Calculated properties

## α-quartz SiO₂, pair made of a C atom occupying a Si lattice site and a Ge atom occupying a Si lattice site, charge state -1, total spin 1/2, approximate point group C1
hybrid DFT (HSE06) results
remark: this charge is never the stable one
summed spin population Σρ(C): 0.00 electrons
summed spin population Σρ(Ge): 0.46 electrons
summed spin population Σρ(O): 0.52 electrons
summed spin population Σρ(Si): 0.01 electrons

## melt-quenched amorphous InGaZnO₄ (quench rate 3 K/ps), Ga atom (bonded to 4 O; 3.15 Å from the defect) at an O vacancy (charge +2; the missing O was bonded to 2 In and 1 Ga; nearest metals In at 2.5 Å, In at 2.6 Å, Ga at 2.6 Å, Ga at 3.2 Å and Zn at 3.2 Å)
DFT (r2SCAN) results
remark: not checked against measurements; a learned potential made the glass; without the cell's charged background, about 0.2 eV higher per unit of positive charge; with the core hole its sign may differ
Ga 1s BE shift (initial state only) vs. mean Ga BE of the defect-free film: 0.06 eV
initial-state chemical shift of the Ga 1s XPS binding energy from the same atom's defect-free value: 0.18 eV